We ran DLPNO-CCSD(T)/CBS//B3LYP-D4 plus ωB97M-V/SMD solvation on the reaction of H3O⁺(aq) with the SiO2 model cluster Si(OH)2F-OSi(OH)3 that hydrolyzes the Si–O bond (3 further explicit waters, etchant at 1 mol/L, associative path) (remark: this method missed its lab check; the change with temperature is unreliable; probably too high, as the hydronium must stay beside the bond) and found that its log10 of the Eyring rate per bond in s⁻¹ (80 °C, 1 mol/L of etchant) is -2.7 and its log10 of the Eyring rate per bond in s⁻¹ (160 °C, 1 mol/L of etchant) is -2.1.
We ran HISS on H_i in a-In2O3 (180-atom sample no. 2) (remark: a learned potential made the glass; the activation energy is too high, to judge by measurements) and found that its long-range migration barrier from the deepest site (charge +1) is 1.47 eV.
We ran RPBE ΔSCF on r2SCAN+rVV10 geometries on a Si atom (in ClSi; bonded to Cl, and to 3 Cu of the surface) of reacted SiCl2 (split into ClSi (on Cu) and Cl (on Cu)) on bare Cu(111) (coverage 1.14 per nm²) (remark: its lab check passed, but had no case like this; other products may be lower) and found that its core-level Si 2p3/2 binding energy (from the Fermi level, calibrated to one measured line) is 99.68 eV.
When gaseous TiBr3⁺ (singlet, cation of: titanium tribromide) is calculated with ωB97X-D3(BJ), the Ti-Br distance (center to ligand) is 2.238 Å and the Br-Ti-Br angle is 112 degrees.
When a substitutional N atom (N_Si) in diamond cubic Si (charge -1, N relaxed off the site, no free-carrier scattering) is calculated with r2SCAN + T-matrix and Boltzmann transport (remark: this method missed its lab check on dopants that give free carriers; rough, as it's largely extrapolated to long waves), the lattice thermal conductivity at 300 K (1e21 defects/cm³) is 25.1 W/(m K).
We ran ωB97M-V/C-PCM//B3LYP-D4 on the CH3C(O)OOH + SiHF2(GeH3) reaction yielding CH3COOH + SiF2(OH)(GeH3) in water (undissociated molecules at 1 mol/L in pure water, no explicit solvent) (remark: checked against only a few measurements) and found that its Gibbs energy of reaction at 25 °C is -451.6 kJ/mol.
When C at a vacancy trap on the Ru sublattice of AlRu (No. 221) (C next to 2 Al and 3 Ru, including the vacancy's formation, C taken from diamond, removed Ru referred to the pure element) is calculated with PBEsol on rescaled r2SCAN geometries (remark: not checked against measurements; a site further from the vacancy may bind it more), the solution energy (without zero-point energy) is 3.04 eV.
We ran RPBE//rev-vdW-DF2 on Co(cyclo[CCHCHCHCH])(CO)2 adsorbed on Co/Si-terminated CoSi2(110) (remark: the same calculation in rev-vdW-DF2 missed its lab check) and found that its formation energy (against Co(s), CH4(g), H2O(g) and H2(g)) is 9.97 eV.